Compound, Space group, Case, Functional, Remark, Result
ordered In0.25Ga0.25Al0.5N, P-42m, "neutral N_i defect, simulation box of 32 atoms", LDA, -, net spin moment of the cell 1 μB; largest spin moment on one atom 0.212 μB
ordered CdS0.5Se0.5, P3m1, "As_S defect (site 2 of 2), 25% As substitution", HSE, doubtful, net spin moment of the cell 0.000 μB; largest spin moment on one atom 0.000 μB
theta-aluminium oxide, -, "neutral Vac_Al defect (6-fold site), simulation box of 30 atoms", GGA-PBEsol, -, net spin moment of the cell 3 μB; largest spin moment on one atom 0.428 μB
vacancy-ordered double perovskite Rb2PtCl6, Fm-3m, "neutral Rb vacancy, 36-atom cell", GGA-PBEsol, doubtful, net spin moment of the cell 0.993 μB
ordered GaSe0.5S0.5, -, "neutral Ga_Se defect in a sheet, simulation box of 32 atoms", revTPSS, doubtful, net spin moment of the cell 0.500 μB; largest spin moment on one atom 0.087 μB
Cd3SSe2, Cm, "neutral Cd vacancy (site 4 of 6), 36-atom cell", optB88-vdW, "doubtful: the moment doesn't fit the electron count, so bands are partly filled on this k-mesh", net spin moment of the cell 0.975 μB; largest spin moment on one atom 0.131 μB
sodium lithium fluoride Na2LiF3, P-3m1, "Mn_Li defect, on 1 of 4 sublattice sites", revPBE, "doubtful: the moment doesn't fit the electron count, so bands are partly filled on this k-mesh", net spin moment of the cell 4.375 μB; largest spin moment on one atom 4.062 μB
Sn2SiGeO8, Immm, "neutral Sn vacancy, 24-atom cell", PBE+D3, doubtful, net spin moment of the cell 3.994 μB; largest spin moment on one atom 0.412 μB
ZrSn3S4Se4, P3m1, "Cl substituting for S (site 1 of 4), 1 in 12", PBE+D3(BJ), doubtful, net spin moment of the cell 0.288 μB; largest spin moment on one atom 0.019 μB
β-gallium monoselenide, P63/mmc, "Cl_Se defect, doped at 1 in 16, biaxially strained by +2.4% in the (0001) plane", HSE, doubtful, net spin moment of the cell 0.000 μB; largest spin moment on one atom 0.000 μB
magnesium indium aluminum oxide MgInAlO4, Imma, "neutral Vac_Al defect, simulation box of 28 atoms", GGA-PBEsol, -, net spin moment of the cell 3.001 μB; largest spin moment on one atom 0.413 μB
MgO2 (magnesium dioxide), Pa-3, "neutral Vac_Mg defect, simulation box of 24 atoms", LDA, -, net spin moment of the cell 2 μB; largest spin moment on one atom 0.139 μB
laitakarite (Bi4Se3), -, "neutral Vac_Bi defect (next to 6 Se), simulation box of 28 atoms", HSE03, doubtful, net spin moment of the cell 0.231 μB; largest spin moment on one atom 0.019 μB
ordered BaHf0.5Zr0.5O3, P4/mmm, "F_O defect (next to 1 Hf and 1 Zr), 16.7% F substitution", GGA-PBEsol, doubtful, net spin moment of the cell 0.336 μB; largest spin moment on one atom 0.082 μB
lithium beryllium arsenide LiBeAs, P4/nmm, "Se_As defect, on 1 of 8 sublattice sites", mBJ, doubtful, net spin moment of the cell 0.035 μB; largest spin moment on one atom 0.001 μB
ordered Ga0.75Al0.25N, P3m1, "Cd_Al defect, doped at 1 in 4, biaxially strained by +3% in the (0001) plane", GGA-PBE, doubtful, net spin moment of the cell 0.954 μB
Al2TeSe, P63mc, "As substituting for Se, 1 in 8", HSEsol, doubtful, net spin moment of the cell 0.500 μB; largest spin moment on one atom 0.116 μB
ZnSiN2 (zinc silicon nitride), P3m1, "neutral Vac_N defect (next to 3 Si and 1 Zn), simulation box of 36 atoms", GGA-PBE, "doubtful: the moment doesn't fit the electron count, so bands are partly filled on this k-mesh", net spin moment of the cell 0.777 μB; largest spin moment on one atom 0.071 μB
M-YTaO4, C2/c, "Hf substituting for Y, 1 in 4", GGA-PBE, -, net spin moment of the cell 0.999 μB; largest spin moment on one atom 0.452 μB
ordered GaAs0.5Sb0.5, P3m1, "neutral Sb_Ga defect (next to 1 As and 3 Sb), simulation box of 36 atoms", GGA-PBEsol, "doubtful: the moment doesn't fit the electron count, so bands are partly filled on this k-mesh", net spin moment of the cell 0.879 μB; largest spin moment on one atom 0.064 μB
ordered Ga0.5Al1.5O3, R-3, "Pb_Ga defect, on 1 of 4 sublattice sites", PBE+D3, -, net spin moment of the cell 0.943 μB; largest spin moment on one atom 0.242 μB
SnSi9, Cm, "neutral Si vacancy (site 5 of 9), 30-atom cell", GGA-PBE, "doubtful: the moment doesn't fit the electron count, so bands are partly filled on this k-mesh", net spin moment of the cell 0.660 μB; largest spin moment on one atom 0.069 μB
MnBiSbTe4, -, "Si_Sb defect in a sheet, on 1 of 4 sublattice sites", GGA-PBEsol, -, net spin moment of the cell 19 μB; largest spin moment on one atom 4.067 μB
shandite-type Co3Sn2S2, -, "Sb_Sn defect (8-fold site), 12.5% Sb substitution", GGA-PBEsol, -, net spin moment of the cell 4.989 μB; largest spin moment on one atom 0.429 μB
rock-salt NaCl, Fm-3m, "neutral Cl vacancy, 32-atom cell", AM05, -, net spin moment of the cell 1 μB; largest spin moment on one atom 0.013 μB
ordered In0.5Ga0.5Se, -, "neutral Vac_Ga defect in a sheet, simulation box of 48 atoms", HSE03, doubtful, net spin moment of the cell 1 μB
MgI2 (magnesium diiodide), -, "Te_I defect in a sheet, on 1 of 24 sublattice sites", GGA-PBEsol, -, net spin moment of the cell 1 μB; largest spin moment on one atom 0.275 μB
2H-tungsten(IV) selenide, P63/mmc, "Bi_Se defect, on 1 of 16 sublattice sites", PBE+D3(BJ), "doubtful: the moment doesn't fit the electron count, so bands are partly filled on this k-mesh", net spin moment of the cell 0.727 μB; largest spin moment on one atom 0.091 μB
4H-cadmium diiodide, P63mc, "Te_I defect (site 1 of 2), on 1 of 16 sublattice sites", r2SCAN+D4, doubtful, net spin moment of the cell 1 μB
In2GaN3, P3m1, "neutral In vacancy (site 1 of 4), 36-atom cell", GGA-PBEsol, "doubtful: the moment doesn't fit the electron count, so bands are partly filled on this k-mesh", net spin moment of the cell 2.76 μB; largest spin moment on one atom 0.462 μB
trirutile magnesium antimonate, -, "neutral Vac_Sb defect, simulation box of 36 atoms", revTPSS, -, net spin moment of the cell 5 μB; largest spin moment on one atom 0.636 μB
SmMn2Si2, I4/mmm, "As substituting for Si, 1 in 10", GGA-PBEsol, -, net spin moment of the cell 44.38 μB; largest spin moment on one atom 5.378 μB